Calculated properties

GaN (gallium nitride), Zn at an interstitial site (Zn_{i}), charge state +2, free-carrier scattering neglected, directionally averaged by r2SCAN + T-matrix and Boltzmann transport (remark: this method missed its lab check on dopants that give free carriers; the defect's scattering is probably a little low) -> threshold defect concentration (lowering the lattice thermal conductivity at 300 K by 10%) 4.1e+18 cm⁻³, threshold defect concentration (lowering the lattice thermal conductivity at 300 K by 50%) 5.9e+19 cm⁻³
4H-SiC (P6_3mc, No. 186), F substituting for C (F_{C}), 4H polytype, off-center F on the hexagonal C site, charge state +1, free-carrier scattering neglected, directionally averaged by r2SCAN + T-matrix and Boltzmann transport (remark: this method missed its lab check on dopants that give free carriers; the defect's scattering is probably a little low) -> threshold defect concentration (lowering the lattice thermal conductivity at 300 K by 10%) 2.3e+18 cm⁻³, threshold defect concentration (lowering the lattice thermal conductivity at 300 K by 50%) 4.5e+19 cm⁻³